CaFeB in P4/nmm
functional: r²SCAN
magnetisation μ0M in r2SCAN: 0.22 T